Simulation summary

| Compound | Case | Theory | Remark | Result |
|---|---|---|---|---|
| methylated amorphous SiO₂ with 2.8 Si-CH₃/nm² and 1.4 OH/nm² (model of SiOCH) | TiBr4 adsorbed, surface cell area 1.45 nm², p = 10 Pa | transition-state theory on rev-vdW-DF2//r2SCAN+rVV10 | not checked against measurements; one patch of a glass that a learned potential made; the slab may have a lower form | log10 θ_eq of the intact molecule at 250 °C, neglecting reactions -10.4 |
| clean tungsten (110) surface | bis(tert-butylimido)bis(dimethylamido)molybdenum adsorbed on a full inhibitor layer of (dimethylamino)trimethylsilane (bound by SiMe3(NMe2) → SiC5H14N* + ½ H2; 2.0 per nm²), less one molecule per cell,, surface cell area 1.48 nm², p = 10 Pa | transition-state theory on r2SCAN+rVV10 | not checked against measurements; the inhibitors move aside, over an unknown barrier; with estimated vibrations | log10 θ_eq of the intact molecule at 250 °C, neglecting reactions 0.0 |
| clean ruthenium (0001) surface | RuO4 adsorbed on a full inhibitor layer of CF3COOH (bound by CF3COOH → C2O2F3* + ½ H2; 6.3 per nm²), less one molecule per cell,, surface cell area 1.57 nm², p = 10 Pa | transition-state theory on rev-vdW-DF2//r2SCAN+rVV10 | not checked against measurements; it binds more strongly between the inhibitors; with estimated vibrations | log10 θ_eq of the intact molecule at 250 °C, neglecting reactions -10.5 |
| amorphous Si₃N₄ with 4.3 NH₂ and 4.3 NH per 100 Å² of surface | MoO2Cl2 adsorbed on a full inhibitor layer of methanesulfonic acid (bound by MeSO3H + NH2* → CH3SO3* + NH3; 3.4 per nm²), surface cell area 1.16 nm², p = 10 Pa | transition-state theory on optB88-vdW//r2SCAN+rVV10 | not checked against measurements; one patch of a glass that a learned potential made; the slab has a lower form; with estimated vibrations | log10 θ_eq of the intact molecule at 400 °C, neglecting reactions -7.6 |